First-principles data

| formula | space group | theory | remark | result |
|---|---|---|---|---|
| cubic Y4P3Bi | Pm-3m | r2SCAN meta-GGA | - | shear modulus (Hill average) 54.17 GPa; Young's modulus (Hill average) 132.5 GPa; elastic constant C11 185.4 GPa; elastic constant C12 26.71 GPa; elastic constant C44 41.78 GPa; Poisson's ratio (Hill average) 0.223 |
| YTiAu6 | Pmm2 | SevenNet-l3i5 (machine-learned potential) | - | shear modulus (Hill average) 19.93 GPa; Young's modulus (Hill average) 56.46 GPa; Poisson's ratio (Hill average) 0.416; longitudinal speed of sound in a polycrystal 3.102 km/s; transverse speed of sound in a polycrystal 1.175 km/s; elastic Debye temperature 148.8 K |
| orthorhombic SrPt2B2 | Fddd | PET-OMat-S (machine-learned potential) | - | shear modulus (Hill average) 29.17 GPa; Young's modulus (Hill average) 81.78 GPa; Poisson's ratio (Hill average) 0.402; longitudinal speed of sound in a polycrystal 4.186 km/s; transverse speed of sound in a polycrystal 1.696 km/s; elastic Debye temperature 225.3 K |
| HgIn4As4S | R3m | PET-OMAD-S (machine-learned potential) | - | shear modulus (Hill average) 23.34 GPa; Young's modulus (Hill average) 61.18 GPa; elastic constant C11 89.80 GPa; elastic constant C12 36.89 GPa; elastic constant C13 32.92 GPa; elastic constant C33 98.82 GPa |
| tetragonal Hf3TaNi4 | P4/mmm | MACE-MPA-0 (machine-learned potential) | - | shear modulus (Hill average) 37.09 GPa; Young's modulus (Hill average) 102.3 GPa; elastic constant C11 188.2 GPa; elastic constant C12 126.4 GPa; elastic constant C13 119.0 GPa; elastic constant C33 164.0 GPa |
| Fe5Co4Ni | P4/mmm | MACE-MPA-0 (machine-learned potential) | - | shear modulus (Hill average) 92.59 GPa; Young's modulus (Hill average) 240.4 GPa; elastic constant C11 269.9 GPa; elastic constant C12 166.1 GPa; elastic constant C13 163.7 GPa; elastic constant C33 259.1 GPa |
| orthorhombic Pb2MgSbBi | Cmc2_1 | DFT (PBEsol) | - | shear modulus (Hill average) 14.49 GPa; Young's modulus (Hill average) 38.00 GPa; Poisson's ratio (Hill average) 0.311; longitudinal speed of sound in a polycrystal 2.507 km/s; transverse speed of sound in a polycrystal 1.314 km/s; elastic Debye temperature 140.1 K |
| orthorhombic Sr4Ga3Ge | Pmm2 | SevenNet-0 (machine-learned potential) | - | shear modulus (Hill average) 10.71 GPa; Young's modulus (Hill average) 28.51 GPa; Poisson's ratio (Hill average) 0.331; longitudinal speed of sound in a polycrystal 3.161 km/s; transverse speed of sound in a polycrystal 1.588 km/s; elastic Debye temperature 168.9 K |
| orthorhombic HfSe2 | Pca2_1 | DFT (PBEsol) | - | shear modulus (Hill average) 37.09 GPa; Young's modulus (Hill average) 97.01 GPa; Poisson's ratio (Hill average) 0.308; longitudinal speed of sound in a polycrystal 3.982 km/s; transverse speed of sound in a polycrystal 2.097 km/s |
| Y5PAs4 | Immm | PET-MAD-S 1.6 (machine-learned potential) | - | shear modulus (Hill average) 54.74 GPa; Young's modulus (Hill average) 133.2 GPa; Poisson's ratio (Hill average) 0.216; longitudinal speed of sound in a polycrystal 5.343 km/s; transverse speed of sound in a polycrystal 3.215 km/s; elastic Debye temperature 365.4 K |
| orthorhombic PtRu5Al6 | Cmmm | MACE-MPA-0 (machine-learned potential) | - | shear modulus (Hill average) 126.6 GPa; Young's modulus (Hill average) 316.9 GPa; Poisson's ratio (Hill average) 0.252; longitudinal speed of sound in a polycrystal 6.610 km/s; transverse speed of sound in a polycrystal 3.806 km/s; elastic Debye temperature 526.4 K |
| orthorhombic AgGe2P3 | Imm2 | PET-OMAD-S (machine-learned potential) | - | shear modulus (Hill average) 33.52 GPa; Young's modulus (Hill average) 88.11 GPa; Poisson's ratio (Hill average) 0.314; longitudinal speed of sound in a polycrystal 5.159 km/s; transverse speed of sound in a polycrystal 2.685 km/s; elastic Debye temperature 326.3 K |
| monoclinic LaAuS2 | Pc | MACE-MPA-0+D3(BJ) (machine-learned potential) | - | shear modulus (Hill average) 9.61 GPa; Young's modulus (Hill average) 25.47 GPa; Poisson's ratio (Hill average) 0.325; longitudinal speed of sound in a polycrystal 2.436 km/s; transverse speed of sound in a polycrystal 1.240 km/s; elastic Debye temperature 138.6 K |
| rhombohedral InCuO | R-3m | MACE-MPA-0 (machine-learned potential) | doubtful: it relaxed to a cell whose proportions differ from the given one's by over 8% | shear modulus (Hill average) 6.34 GPa; Young's modulus (Hill average) 18.32 GPa; elastic constant C11 77.62 GPa; elastic constant C12 54.71 GPa; elastic constant C13 42.54 GPa; elastic constant C33 64.85 GPa |
| tetragonal Ni4Cu3Zn | I4/mmm | MACE-MPA-0 (machine-learned potential) | - | shear modulus (Hill average) 37.21 GPa; Young's modulus (Hill average) 103.3 GPa; elastic constant C11 277.7 GPa; elastic constant C12 34.49 GPa; elastic constant C13 148.8 GPa; elastic constant C33 163.4 GPa |
| rhombohedral KUF6 | R-3 | DFT (PBEsol) | - | shear modulus (Hill average) 5.84 GPa; Young's modulus (Hill average) 15.00 GPa; elastic constant C11 27.50 GPa; elastic constant C12 13.00 GPa; elastic constant C13 3.24 GPa; elastic constant C33 17.13 GPa |
| tetragonal Nb4MoGe3 | I4/mcm | PET-MAD-S 1.6 (machine-learned potential) | - | shear modulus (Hill average) 93.94 GPa; Young's modulus (Hill average) 238.7 GPa; elastic constant C11 327.4 GPa; elastic constant C12 112.7 GPa; elastic constant C13 94.95 GPa; elastic constant C33 304.0 GPa |
| tetragonal FeCoIn | I4mm | MACE-MPA-0 (machine-learned potential) | - | shear modulus (Hill average) 45.48 GPa; Young's modulus (Hill average) 120.9 GPa; elastic constant C11 141.4 GPa; elastic constant C12 106.8 GPa; elastic constant C13 103.8 GPa; elastic constant C33 151.8 GPa |
| Co4Ag3 | I4/mmm | SevenNet-l3i5 (machine-learned potential) | - | shear modulus (Hill average) 41.16 GPa; Young's modulus (Hill average) 112.7 GPa; elastic constant C11 212.5 GPa; elastic constant C12 89.35 GPa; elastic constant C13 125.8 GPa; elastic constant C33 191.8 GPa |
| monoclinic SrTiN2O8 | C2/c | SevenNet-0+D3(BJ) (machine-learned potential) | - | shear modulus (Hill average) 42.48 GPa; Young's modulus (Hill average) 107.9 GPa; Poisson's ratio (Hill average) 0.270; longitudinal speed of sound in a polycrystal 6.187 km/s; transverse speed of sound in a polycrystal 3.474 km/s; elastic Debye temperature 510.5 K |
| CdLa2MnO6 | R-3 | MACE-MPA-0+D3(BJ) (machine-learned potential) | - | shear modulus (Hill average) 22.89 GPa; Young's modulus (Hill average) 65.15 GPa; elastic constant C11 224.5 GPa; elastic constant C12 126.7 GPa; elastic constant C13 87.98 GPa; elastic constant C33 219.8 GPa |
| tetragonal FePdAl2 | P4/mmm | SevenNet-0 (machine-learned potential) | - | shear modulus (Hill average) 58.93 GPa; Young's modulus (Hill average) 157.1 GPa; elastic constant C11 206.2 GPa; elastic constant C12 130.9 GPa; elastic constant C13 133.7 GPa; elastic constant C33 199.3 GPa |
| rhombohedral ordered Mg0.5Cd0.5S0.5Te0.5 | R3m | PET-MAD-S 1.6 (machine-learned potential) | - | shear modulus (Hill average) 16.69 GPa; Young's modulus (Hill average) 44.62 GPa; elastic constant C11 70.20 GPa; elastic constant C12 32.83 GPa; elastic constant C13 30.37 GPa; elastic constant C33 81.94 GPa |
| tetragonal Ir3Au5 | P4/mmm | SevenNet-l3i5 (machine-learned potential) | - | shear modulus (Hill average) 28.76 GPa; Young's modulus (Hill average) 82.54 GPa; elastic constant C11 299.3 GPa; elastic constant C12 159.8 GPa; elastic constant C13 191.4 GPa; elastic constant C33 231.2 GPa |